ordered Mg0.5Hg0.5Te (space group No. 160) | r2SCAN with spin-orbit coupling | E_inv (r2SCAN, negative for inverted bands) 0.42 eV
Ta4GaB (space group No. 125), (1 1 0) face | DFT (r2SCAN) | surface formation energy 3.18 J m⁻²
Pd2CuAl4 (space group No. 123) | r2SCAN+rVV10 | formation energy -0.59 eV atom⁻¹
Pu2Pt3 (space group No. 43) | DFT (r2SCAN) | formation energy -0.99 eV atom⁻¹
CaIr2GaGe (space group No. 107) | DFT (r2SCAN) | cell volume per atom 18.0 Å³/atom
Tl2TiO3 (space group Pnma) | DFT (r2SCAN) | cell volume per atom 16.4 Å³/atom
NaLi2MnO4 (space group No. 31), element: Mn | PBEsol+U+V (U and V by linear response) | maximum local magnetic moment (PBEsol+U+V) 1.56 μ_B
Ni5Ge2 (space group P63cm) | DFT-PBEsol | cell volume per atom 11.4 Å³/atom